First-principles data

Q: What does revPBE give for InGaNAs (space group No. 160) (+2% biaxial strain parallel to (11-20)) (remark: doubtful)?
A: The strain energy E_s is 3.940 meV atom⁻¹.

Q: What does MACE-MPA-0 (machine-learned potential) give for ordered PtS1.25Se0.75 (space group No. 8)?
A: The mean atomic volume is 22.0 Å^3/atom.

Q: What does rev-vdW-DF2 give for ordered MoSe0.25Te1.75 (space group No. 6) (ε_biax = -2.4% in the (001) plane, all other strains zero) (remark: doubtful)?
A: The harmonic mean of the directional hole effective masses is 0.747 m_0.

Q: What does DFT-PBE give for Ir5CoAl6 (space group No. 65) (uniaxial strain ∥ [100]: -2%)?
A: The mean atomic volume is 13.3 Å^3/atom.

Task: estimate the DFT-PBE result for LiHF2 (space group No. 123).
Answer: mean atomic volume 12.1 Å^3/atom

Task: estimate the MACE-MPA-0 (machine-learned potential) result for Pb3HfTi2O9 (space group No. 99).
Answer: lowest optical phonon frequency at Γ (imaginary shown as negative) 13.89 1/cm

Task: estimate the PBE0@PBE result for ordered Na0.5Li0.5C (space group No. 15) (+1.5% biaxial strain parallel to (001)).
Answer: theoretical E_g (direct) 5.541 eV

Task: estimate the SevenNet-0 (machine-learned potential) result for K2BiNbO6 (space group No. 123) (remark: without LO-TO splitting).
Answer: maximum zone-center phonon frequency (no LO-TO splitting) 616 1/cm